First-principles data

compound & case & method & remark & core-level Mg 2p3/2 binding energy (from the vacuum level of the adsorbate-free surface, calibrated to one measured line) [eV] \\
\hline
bare, unpassivated (100) MgO & surface Mg atom (bonded to 4 O, and to 2 F of the adsorbate; 0.2 Å above the adsorbate-free surface's top heavy atom) beside reacted F2 (split into 2 × F (on Mg)), at a coverage of 0.71/nm² & PBEsol ΔSCF on r²SCAN+rVV10 geometries & its lab check passed, but had no case like this; its calibration, in a metal, may not carry over; other products may be lower & 53.98 \\